Simulation summary

1. Ru$_5$Ta$_2$ScB$_2$ (space group #65): r²SCAN per-atom electron population of the occupied B(2p) states 2.5, boron 2p band centre (filled states only, Fermi level at zero) -4.12 eV